Computed values

At the HSE12 level, a neutral Cu monovacancy in Sc4Cu2ZnAl (space group R-3m) (32-atom cell) shows an electronic DOS in a window of about ±0.4 eV centered on the Fermi energy of 0.469 states/eV per atom.
According to GW (G₀W₀@PBEsol), ZrGe2Si3N8 (space group Cc) has a calculated largest energy gap near the Fermi level of 4.519 eV and a calculated energy separation between the highest filled and lowest empty states of 4.519 eV.